Calculated properties

H loss from Ta(NH₃)Br* to give Ta(NH₂)Br* and H* on the N-terminated (101̄1) facet of epsilon-TaN was studied in RPBE//rev-vdW-DF2, where its activation energy from the adsorbed reactant equals 0.67 eV.
Within optB88-vdW on rev-vdW-DF2 geometries, an ordered monolayer of the amine C12H27N (R-NH2 → RNH2*, R = dodecyl) on bare (1̄11)-oriented monoclinic HfO₂ surface (4.58 molecules per square nanometre, with 2 in the computational cell) (remark: not checked against measurements) is found to have a per-molecule reaction energy ΔEr (from the uncoated surface and gaseous reactant, ΔEr < 0 favorable) of -2.40 eV.
The etch step (*O)3Si(OH) + HCOOH(g) → (*O)2Si(OCHO)(OH) + *OH (HCOOH breaking the Si-O back bond) on α-cristobalite SiO₂(101) surface with 4.9 single silanols/nm² (1.63 nm² supercell) was studied in rev-vdW-DF2//r2SCAN+rVV10 (remark: not checked against measurements), where its ΔE_ads prior to reaction (< 0 when bound) equals -0.79 eV, its E_rxn (product minus isolated reactants) equals 0.77 eV and its ΔE_rxn (separated reactants → product, best site found) equals -0.13 eV.
N occupying the oxygen site in amorphous 3:2:1 In-Ga-Zn oxide (charge state q = 0, N with In neighbors at 2.12 Å, 2.18 Å and 2.32 Å) was studied in r²SCAN (remark: a learned potential made the glass), where its net atomic charge of that N from Bader analysis equals -1.10 e.
Within PBE0-D3(BJ)//ωB97X-D3(BJ), the gas-phase dissociative electron attachment e⁻ + AsH2(NHtBu) → AsH2 + NHtBu⁻ (remark: not checked against measurements) is found to have a thermochemical threshold Eth(0 K) of 1.83 eV.
Within r²SCAN, an O atom (of a hydroxyl; neighbours Ga at 1.93 Å (which has 4 O), Zn at 2.12 Å (4 O), Zn at 2.37 Å (3 O); H at 0.979 Å; 0.98 Å from the defect) at interstitial H (charge -1; as a hydroxyl; nearest metals Zn at 2.3 Å, Zn at 2.4 Å, Ga at 2.5 Å, Zn at 2.5 Å and Zn at 2.6 Å) in amorphous Ga-Zn-O with Ga:Zn = 1:5 (remark: such values missed their lab check; a learned potential made the glass; it may ionize in a larger cell; metals trap two of the electrons, and in HSE06 such forms are almost never as stable as charge +1; includes a lasting rearrangement of the glass) is found to have a nuclear quadrupole coupling constant C_Q of ¹⁷O of -5.13 MHz and a quadrupole asymmetry parameter η of 0.29.
Within transition-state theory on r2SCAN+rVV10, one Ar atom in borophosphosilicate glass (Si₂₈B₆P₄O₇₅, B:P:Si = 3:2:14) (at one cell's bottleneck, in a ring of 5 Si, 1 B, 1 P and 7 O atoms, centred 2.24 Å from the nearest atom of the undisturbed glass, closest contact Ar to B 2.65 Å) (remark: not checked against measurements; the glass is a bond-switching model; uncertain by an order of magnitude or more; a real film may be far more permeable) is found to have a decadic logarithm of the gas permeability coefficient in mol·m⁻¹·s⁻¹·Pa⁻¹ for that cell at infinite dilution and 25 °C of -29.0, a decadic logarithm of the gas permeability coefficient in mol·m⁻¹·s⁻¹·Pa⁻¹ for that cell at infinite dilution and 200 °C of -23.5, a decadic logarithm of the gas permeability coefficient in mol·m⁻¹·s⁻¹·Pa⁻¹ for that cell at infinite dilution and 400 °C of -20.7 and a decadic logarithm of the gas permeability coefficient in mol·m⁻¹·s⁻¹·Pa⁻¹ for that cell at infinite dilution and 900 °C of -17.9.
MoF₅ on Si-terminated hexagonal MoSi₂(101̄1) was studied in detailed balance with unit sticking on RPBE//rev-vdW-DF2 (remark: the same calculation in rev-vdW-DF2 missed its lab check on binding energies; the surface itself rearranges), where its log10 of the rate constant for desorption in s⁻¹ at 200 °C equals 9.8, its log10 of the rate constant for desorption in s⁻¹ at 300 °C equals 11.4 and its log10 of the rate constant for desorption in s⁻¹ at 400 °C equals 12.5.
Within HSE06, an O vacancy near the interface of HfO2/SiO2 on Si(110) (3.5 Å into the amorphous HfO2 from interface 2, the first interface of SiO2 with HfO2, at a site bonded to 3 Hf) (remark: one site in one model) is found to have a total spin magnetic moment (q = 0) of 0.00 Bohr magnetons and a smallest Hf-Hf interatomic distance across the vacant site (charge state 0) of 3.39 Å.
Within HSE06 on r2SCAN geometries, an In atom (neighbours O at 2.10, 2.11, 2.13, 2.32 and 2.53 Å; nearest metal Zn at 3.10 Å; 2.11 Å from the defect) at an O vacancy (charge +1; the missing O was bonded to 1 In and 2 Zn; nearest metals Zn at 1.7 Å, Zn at 1.9 Å, In at 2.1 Å, Zn at 3.4 Å and Zn at 3.5 Å) in amorphous In-Zn-O with In:Zn = 1:1 (remark: not checked against measurements; a learned potential made the glass; this method's Ga and In couplings were 30 to 70% too small in two measured radicals; the isotropic part lacks core polarization; this form is never the stable one in HSE06) is found to have an isotropic ¹¹⁵In HFCC of 414 MHz, a ¹¹⁵In hyperfine coupling tensor principal component (smallest in magnitude) of 383 MHz, an intermediate-magnitude principal value of the ¹¹⁵In hyperfine tensor of 384 MHz and a strongest principal hyperfine coupling to the indium-115 nucleus of 475 MHz.
gaseous IrBr(CO) (name: bromo(carbonyl)iridium) was studied in binary-encounter-Bethe (BEB) theory on Hartree-Fock orbitals with an ωB97M-V threshold (remark: not checked against measurements; Hartree-Fock's electronic state may differ from DFT's), where its electron-impact ionization rate constant (Maxwellian EEDF, Te = 2 eV) equals 4.1e-16 m³/s, its electron-impact ionization rate constant (Maxwellian EEDF, Te = 3 eV) equals 3.1e-15 m³/s, its electron-impact ionization rate constant (Maxwellian EEDF, Te = 5 eV) equals 1.9e-14 m³/s and its electron-impact ionization rate constant (Maxwellian EEDF, Te = 10 eV) equals 9e-14 m³/s.
Within LAK on r2SCAN geometries, an O atom (bonded to 4 In; 3.89 Å from the defect) at an O vacancy (charge +2; the missing O was bonded to 3 In; nearest metals In at 2.3 Å, In at 2.4 Å, In at 2.5 Å, In at 2.8 Å and Ga at 3.7 Å) in amorphous In-Ga-O with In:Ga = 3:1 (remark: such values missed their lab check; a learned potential made the glass; the sign means little, as η is near 1) is found to have a nuclear quadrupole coupling constant C_Q of ¹⁷O of -1.92 MHz.
An O atom (bonded to 2 In and 2 Zn; to 2 In and 1 Zn without the defect; 3.08 Å from the defect) at interstitial H (charge +1; as a hydroxyl; nearest metals Zn at 2.4 Å, Zn at 2.6 Å, In at 2.7 Å, Ga at 3.0 Å and In at 3.0 Å) in amorphous InGaZnO4 (cooled at 270 K/ps) was studied in HSE06 on r2SCAN geometries (remark: such values missed their lab check; a learned potential made the glass; includes a lasting rearrangement of the glass), where its nuclear quadrupole coupling constant C_Q of ¹⁷O equals 4.14 MHz.
the vapor-phase ligand metathesis of TaF₅ with SiCl₄ giving TaClF₄ and SiCl₃F was studied in transition-state theory with Eckart tunneling on ωB97M-V//ωB97X-D3(BJ) (remark: not checked against measurements), where its high-pressure-limit log₁₀(reaction efficiency per collision) at 100 °C equals -12.3, its high-pressure-limit log₁₀(reaction efficiency per collision) at 200 °C equals -10.8, its high-pressure-limit log₁₀(reaction efficiency per collision) at 300 °C equals -9.8 and its high-pressure-limit log₁₀(reaction efficiency per collision) at 400 °C equals -9.0.
gaseous CoCp(NH3) (name: ammine(cyclopentadienyl)cobalt) was studied in ωB97X-D3(BJ), where its Hirshfeld charge on Co equals 0.04 e, its Hirshfeld charge on the Cp ligand equals -0.31 e, its sum of Hirshfeld atomic charges over the NH3 ligand equals 0.28 e, its Hirshfeld Nα − Nβ for the Co atom equals 1.85, its Hirshfeld ρ_spin(Cp) equals 0.10 and its sum of Hirshfeld atomic spin populations over the NH3 ligand equals 0.04.
SiH₄ on the fully Si–OH terminated 4H-SiC(0001) surface (undissociated, 1.02 molecules/nm²) was studied in CCSD(T)-corrected RPA+rSE//r2SCAN+rVV10 (remark: not checked against measurements; an idealized termination), where its adsorption energy (negative if bound) equals -0.18 eV.
Within LAK on r2SCAN geometries, an In atom (neighbours O at 2.06, 2.08, 2.11 and 2.39 Å; nearest metal Ga at 2.97 Å; 5.2 Å from the defect) at an O vacancy holding one H (charge 0; as H on metal; the missing O was bonded to 3 Ga; nearest metals Ga at 1.8 Å, Ga at 1.8 Å, Ga at 2.4 Å, Ga at 3.4 Å and Ga at 3.5 Å) in amorphous In-Ga-O with In:Ga = 1:5 (remark: a learned potential made the glass; this form is never the stable one in HSE06) is found to have a s-orbital spin population in the atom's PAW sphere of 0.058 electrons, a p-orbital spin population in the atom's PAW sphere of 0.057 electrons and a local d spin magnetization in the PAW sphere of 0.009 electrons.
Within PBEsol + non-self-consistent spin-orbit coupling on rescaled r2SCAN geometries, a freestanding 0.41-nm-thick (100)-oriented thin film of cubic Au (gold) (Fm3̄m, #225) (2-monolayer film, J ∥ [001], 300 K) (remark: not checked against measurements) is found to have a ballistic conductance per unit width of 5.52 G₀/nm, an area-specific ballistic conductance G_bal/A of 1.05 ×10¹⁵ S/m², a ballistic conductance per unit area normalised by its bulk value of 1.19 and a fraction of bulk conductivity at the same constant scattering time of 1.15.
Within harmonic transition-state theory on rev-vdW-DF2, the surface step CH₂CH(C)O* + O* → CHCH(C)O* + OH* on the (111) face of molybdenum (remark: this method missed its lab check on barriers) is found to have a common logarithm of the rate constant of the forward reaction in s⁻¹ per site, at 200 °C and unit coverages of -2.4, a common logarithm of the rate constant of the forward reaction in s⁻¹ per site, at 300 °C and unit coverages of 0.3, a common logarithm of the rate constant of the forward reaction in s⁻¹ per site, at 400 °C and unit coverages of 2.2 and a log10 of the backward rate constant in site⁻¹ s⁻¹ at 300 °C and unit coverages of 2.1.
OH⁻-induced Si–N bond scission at the Si(NH₂)₂-NH unit of the silicon nitride model ring Si(NH₂)₂NH(SiH₂NH) in water (plus 3 explicit H2O, etchant conc. 1 M, proceeding associatively) was studied in PBE0-D3(BJ)/SMD//B3LYP-D4 (remark: this method missed its lab check; ωB97M-V's Si-N barriers are far below those from measured etch rates), where its Gibbs free energy barrier at 25 °C (largest rise from the reactants or any preceding minimum) equals 57.2 kJ/mol and its log10 of the reaction rate per bond in 1/s from the Eyring equation at 25 °C with 1 M etchant equals 2.8.
An O atom (bonded to 1 In and 2 Ga; 3.47 Å from the defect) at an O vacancy (charge +2; the missing O was bonded to 2 In and 1 Zn; nearest metals Zn at 2.0 Å, In at 2.3 Å, In at 2.6 Å, Ga at 3.2 Å and Zn at 3.3 Å) in amorphous In-Ga-Zn oxide (In:Ga:Zn = 3:1:2) was studied in LAK on r2SCAN geometries (remark: such values missed their lab check; a learned potential made the glass), where its nuclear quadrupole coupling constant C_Q of ¹⁷O equals 5.79 MHz.
the gas-phase ion-pair formation e⁻ + BMe2(NEtMe) → BMe2⁻ + NEtMe⁺ (rearranged) + e⁻ was studied in B2GP-PLYP-D3(BJ)//ωB97X-D3(BJ) (remark: not checked against measurements), where its thermochemical threshold Eth(0 K) equals 10.42 eV.
Within HSE06, a two-Si-backed N dangling-bond trap near Si₃N₄ on polar-face Al₀.₂₅Ga₀.₇₅N (5.5 Å into the amorphous Si3N4 from interface 1, the metal face, (0001), of Al0.25Ga0.75N against Si3N4, total charge 0, reaction: N• + H2 → N-H + H) (remark: one path at one site in one model; an end point may not be fully relaxed; more than one step, with one saddle converged; not checked against measurements) is found to have an apparent activation energy relative to the separated neutral dangling bond and gas-phase H₂ of 1.18 eV.
The reaction O-H* + InEt3 → O-InEt2* + C2H6 (first ligand exchange) on (010)-oriented β-Ga₂O₃ with a hydroxylated surface, 5.8 terminal and 5.8 bridge-bonded OH per nm² (surface cell area 1.37 nm²) was studied in transition-state theory on HSE06-D3(BJ)//r2SCAN+rVV10 (remark: r2SCAN+rVV10 missed its lab check on barriers), where its log10 k_ads→TS (k in s⁻¹) at 100 °C equals 5.5, its log10 k_ads→TS (k in s⁻¹) at 200 °C equals 6.9, its log10 k_ads→TS (k in s⁻¹) at 300 °C equals 7.8 and its log10 k_ads→TS (k in s⁻¹) at 400 °C equals 8.4.